Simulation summary

Task: estimate the ωB97M-V/C-PCM//B3LYP-D4 result for H$_{3}$O⁺-mediated Ti–O bond hydrolysis in TiF$_{3}$–OTi(OH)$_{3}$ (TiO$_{2}$ cluster model) in aqueous solution (3 extra explicit H2O, [etchant] = 1 M, hydrolysis pathway) (remark: this method missed its lab check; the change with temperature is unreliable; probably too high, as the hydronium must stay beside the bond; the metal has fewer neighbors than in many solids, so may react far more easily than its film; the metal may hold too few waters; ωB97M-V's barriers on metals are below measured ones; forms with a further bridge, which can be much lower, were left out).
Answer: log10 of the Eyring rate constant per bond (s⁻¹) at 80 °C and 1 M etchant 3.5 and log10 of the Eyring rate constant per bond (s⁻¹) at 160 °C and 1 M etchant 3.3

Q: What does ωB97M-V//ωB97X-D3(BJ) give for gaseous MoCpF⁺ (cation of: (cyclopentadienyl)fluoromolybdenum)?
A: The multiplicity of the electronic ground state is 4.

Task: estimate the transition-state theory on r2SCAN+rVV10 result for the reaction Ti-O + H2O → Ti-OH + H-O of one molecule with one Ti-O bond in amorphous TiO2 (at one 1.82 Å bond picked for a low product, with the attacked Ti bonded to 5 O, and the leaving O to 2 Ti at an angle of 146° to the bond) (remark: not checked against measurements; a learned potential made the glass; other bonds change too; may be several orders of magnitude too high; the search is unsure in glasses with a metal; the attacked bond doesn't fully break; no tunnelling or back reaction).
Answer: log₁₀ of the elementary-step rate constant in s⁻¹ once the molecule has reached the bond, at 25 °C 7.5 and common logarithm of the rate per bond in s⁻¹ at sorption equilibrium with 1 bar of gas at 25 °C -6.0

Task: estimate the r2SCAN-D4//ωB97X-D3(BJ) result for the gas-phase ligand exchange Al(CH3)2Cl + AlCl3 → Al(CH3)Cl2 + Al(CH3)Cl2 (remark: not checked against measurements).
Answer: enthalpy change from reactants to products at 298 K -18.2 kJ/mol

Q: What does RPBE on r2SCAN geometries give for substitutional copper on an hafnium site in a-Hf$_{41}$Si$_{11}$N$_{48}$ (site-averaged) (remark: not checked against measurements; a learned potential made the glass; some hops differ from the host atom's; sites were chosen for an easy hop of the host's atom)?
A: The attractive interaction energy with a neighbouring Hf vacancy (negative if repulsive) is -0.43 eV and the vacancy-assisted diffusion activation energy measured from the Hf self-diffusion value (difference of migration barriers, less the binding to the vacancy) is -0.55 eV.

Task: estimate the rev-vdW-DF2//r2SCAN+rVV10 result for the reaction HfCp(NMe2)3 → C11H22HfN3* + H* (by C-H scission; HfCp(NMe2)3 = (cyclopentadienyl)tris(dimethylamido)hafnium) at a full inhibitor layer of hexafluoroacetylacetone (enol) (bound by Hhfac → C5HO2F6* + ½ H2; 2.0 per nm²) on clean (110) facet of W (in-plane cell area 1.48 nm²) (remark: not checked against measurements).
Answer: apparent activation energy relative to the separated reactants -0.27 eV, activation energy from the adsorbed state 0.55 eV and transition-state energy difference between the inhibited and uninhibited surfaces (inhibited − uninhibited, each at its best site) 2.40 eV

Task: estimate the PBEsol on rescaled r2SCAN geometries result for vacancy-trapped argon in Mo (space group Im$\bar{3}$m) (p(Ar) = 1 bar, vacancies in thermal equilibrium, compound formation neglected) (remark: not checked against measurements).
Answer: base-10 logarithm of the solid solubility of argon at 100 °C in atoms per matrix atom -111.2, base-10 logarithm of the solid solubility of argon at 400 °C in atoms per matrix atom -64.4 and base-10 logarithm of the solid solubility of argon at 800 °C in atoms per matrix atom -42.6

Task: estimate the DFT-HSE06 result for Au on Si's site in β-Si3N4 (space group P63/m) (charge 0, spin 1/2, about C1 symmetry, nucleus: N with 3 Si at 1.78 to 1.81 Å, 3.15 Å from the atom with the most spin) (remark: the ground state is unsure).
Answer: integrated p spin density inside the atomic PAW sphere 0.015 electrons

Q: What does PBEsol + Boltzmann transport with a constant mean free path give for Nb$_{7}$P$_{4}$ (space group C2/m) (relaxed using the r2SCAN functional, b the shortest axis and a the longest) (remark: not checked against measurements)?
A: The transverse ordinary magnetoresistance Δρ/ρ$_{0}$ (three-axis mean, B × mean free path = 100 T·nm) is 5.6 %, the transverse ordinary magnetoresistance Δρ/ρ$_{0}$ (three-axis mean, B × mean free path = 1000 T·nm) is 96 %, the longitudinal orbital MR (three-axis average, field × mean free path = 100 T nm) is 3.4 % and the longitudinal orbital MR (three-axis average, field × mean free path = 1000 T nm) is 46 %.

Task: estimate the rev-vdW-DF2 result for CO on N-precovered Rh(111) (6.0 N/nm²) (slab cell with a surface area of 1.01 nm²) (remark: the layer has a lower arrangement that the search missed).
Answer: Bader net charge Q$_{ads}$ -0.07 e, work function change upon adsorption, ΔΦ 0.05 eV and upper end of the adsorbate's harmonic vibrational spectrum 2017 cm⁻¹

Q: What does r2SCAN+rVV10//rev-vdW-DF2 give for the reaction CC(O)C(O)O* → CCO* + CO2* on Cu(111) (remark: not checked against measurements)?
A: The reaction energy for separately adsorbed reactants and products is -1.41 eV.

Task: estimate the DD-RSH-CAM result for the point defect Ag$_{i}$ in C (space group Fd$\bar{3}$m) (remark: a lower state may be missing; not converged with the cell's size; less sure for a partly filled d or f shell; this method missed its lab check).
Answer: (+/0) donor level above the valence band 2.38 eV, (+/0) donor level below the conduction band 3.18 eV, (0/−) acceptor level above the valence band 3.81 eV and (0/−) acceptor level below the conduction band 1.75 eV

Q: What does RPBE//rev-vdW-DF2 give for Al(dmap)(CH3)2 adsorbed on Al-terminated θ-CuAl2(001) precovered with 10.9 O per nm² (1.83 nm² cell, dmap: 1-dimethylamino-2-propoxide) (remark: the same calculation in rev-vdW-DF2 missed its lab check on clean surfaces; the surface itself rearranges; the layer rearranges into a lower form than its reference)?
A: The energy of adsorption (negative = exothermic) is -1.53 eV and the adsorption energy penalty vs. the clean surface (positive = weaker binding) is -1.34 eV.

Q: What does RPBE//rev-vdW-DF2 give for the reaction CH$_{3}$C(C)C(CH$_{3}$)CHO* + O* → CH$_{3}$C(C)C(CH$_{3}$)CO* + OH* on the Ru(10$\bar{1}$5) surface (remark: not checked against measurements)?
A: The reaction energy for separately adsorbed reactants and products is 0.02 eV.

Q: What does RPBE//rev-vdW-DF2 give for the reaction Al(N(CH3)2)F2* → AlF2* + N(CH3)2* on Al-terminated Al3Ti(110)?
A: The E$_{TS}$ − E$_{IS}$, with the adsorbed reactant as initial state is 0.92 eV and the apparent activation energy relative to the gas-phase reactant is -0.60 eV.

Q: What does r2SCAN+rVV10 on rescaled rev-vdW-DF2 geometries give for Ir(111) with one Ir atom 2.2 Å below the surface replaced by Hf (remark: the same calculation in rev-vdW-DF2 missed its lab check on pure metals)?
A: The reaction energy ΔE for host + Hf(s) → Hf-substituted host + Ir(s) is -3.44 eV and the energy of the impurity at this site relative to the same kind of site 4.4 Å deep (negative means more stable here) is -0.75 eV.

Q: What does DD-RSH-CAM give for the point defect Si$_{O}$ in ferroelectric LiNbO$_{3}$?
A: The (4+/3+) transition level above the valence band is 4.96 eV, the (4+/3+) transition level below the conduction band is 1.33 eV, the (3+/+) transition level above the valence band is 5.06 eV, the (3+/+) transition level below the conduction band is 1.23 eV, the (+/−) transition level above the valence band is 5.47 eV and the (+/−) transition level below the conduction band is 0.82 eV.

Q: What does r2SCAN + SOC + Boltzmann transport with a constant mean free path give for Hf5Ir3 (space group P63/mcm) (r2SCAN structure) (remark: not checked against measurements)?
A: The transverse ordinary magnetoresistance Δρ/ρ$_{0}$ (three-axis mean, B × mean free path = 100 T·nm) is 4.4 %, the transverse ordinary magnetoresistance Δρ/ρ$_{0}$ (three-axis mean, B × mean free path = 1000 T·nm) is 88 %, the longitudinal orbital MR (three-axis average, field × mean free path = 100 T nm) is 2.0 % and the longitudinal orbital MR (three-axis average, field × mean free path = 1000 T nm) is 28 %.

Q: What does transition-state theory on r2SCAN-D4//PBE0-D3(BJ) give for the gas-phase reaction SiMe(NMe2)3 + HF → SiF(NMe2)3 + CH4 (remark: not checked against measurements; the barrier from the reactants' complex may be much higher)?
A: The log10 of the pseudo-first-order rate constant in s⁻¹ at 100 Pa of co-reactant and 200 °C is -12.5, the log10 of the pseudo-first-order rate constant in s⁻¹ at 100 Pa of co-reactant and 300 °C is -10.0 and the log10 of the pseudo-first-order rate constant in s⁻¹ at 100 Pa of co-reactant and 400 °C is -8.2.

Q: What does LAK on r2SCAN geometries give for a Zn atom (bonded to 5 O; 2.37 Å from the defect) at interstitial H (charge +1; as a hydroxyl; nearest metals Zn at 2.3 Å, Zn at 2.4 Å, Zn at 2.4 Å, Zn at 2.5 Å and Zn at 2.9 Å) in amorphous indium zinc oxide with an atomic In:Zn ratio of 1:5 (remark: such values missed their lab check; a learned potential made the glass; includes a lasting rearrangement of the glass)?
A: The zinc-67 quadrupolar coupling C_Q is 20.6 MHz.

Q: What does DFT-r2SCAN give for iron at the coincidence-lattice interface of copper (111) with the (0001) face of β-phase Si$_{3}$N$_{4}$ (1 solute per 0.50 nm², 9:1 surface unit cell match, twist angle 0°, Si$_{3}$N$_{4}$ strain -0.3% and -0.3%) (remark: not checked against measurements; an idealized interface, with no sites tried inside the Si3N4; the conductor would break within itself first; the fracture surfaces are metastable; includes a transfer of charge that parted faces wouldn't have)?
A: The fracture-surface segregation energy of a solute from a substitutional site in bulk Cu to the Si$_{3}$N$_{4}$ fracture surface, negative if bound is -0.76 eV.

Task: estimate the r2SCAN with semicore states result for an O atom (bonded to 2 In, 1 Ga and 1 Zn at 1.91 to 2.26 Å) in amorphous multicomponent oxide with In, Ga and Zn cations in a mole ratio of 4:2:3 (quenched sample no. 1, free of defects) (remark: such values missed their lab check; a learned potential made the glass).
Answer: oxygen-17 quadrupolar coupling C_Q 2.91 MHz

Task: estimate the DFT-r2SCAN result for an O atom (bonded to 2 Ga and 1 Zn; to 1 In and 2 Ga without the defect; 2.88 Å from the defect) at interstitial H (charge -1; as a hydroxyl; nearest metals In at 2.5 Å, In at 2.6 Å, Zn at 2.6 Å, Zn at 2.8 Å and In at 2.9 Å) in amorphous In-Ga-Zn oxide (In:Ga:Zn = 1:1:2) (remark: not checked against measurements; a learned potential made the glass; metals trap two of the electrons, and in HSE06 such forms are almost never as stable as charge +1; without the cell's charged background, about 0.2 eV higher per unit of positive charge; with the core hole its sign may differ).
Answer: initial-state O 1s core-level binding energy shift relative to the O average in the defect-free film 0.03 eV and ΔE$_{B}$(O 1s, initial state) with respect to the same site in the defect-free cell -0.31 eV

Q: What does LAK + Landauer transport give for the hcp-Ti(0001)/hcp-Ru(0001) interface (bottom-to-top order, 13:16 surface-cell match, maximum strain 1.1%, 14° twist between close-packed rows of successive crystals) (remark: the same calculation in r2SCAN missed its lab check; an idealized interface; may not be converged)?
A: The resistance-area product is 1.93 fΩ m², the mean reflection coefficient for electrons arriving from the bottom Ti layer is 48.1 %, the mean electron reflection probability for incidence from the upper Ru is 80.6 % and the conductance per area from the Landauer formula is 0.3326 ×10¹⁵ S/m².